{"compound": "Si at the Σ3 (112)[1-10] symmetric tilt grain boundary in fcc Cu", "system": "one solute atom per 0.63 nm²", "method": "RPBE", "remark": "the same calculation in r2SCAN missed its lab check", "min E_seg vs. substitutional solute in bulk Cu (E_seg < 0: segregation favored) [eV]": -0.16}